With HSE06, we obtain for Be on Ga's site next to In on Ga's site in wurtzite GaN (space group P63mc) (charge 0, spin 1/2, about C1 symmetry, nucleus: Be with 3 N at 1.68 to 1.72 Å, part of the defect, 2.67 Å from the atom with the most spin) a ⁹Be hyperfine eigenvalue with the smallest magnitude of 0.16 MHz, a middle in absolute value of the three ⁹Be principal hyperfine couplings of 1.77 MHz and a ⁹Be hyperfine eigenvalue with the largest magnitude of 1.79 MHz.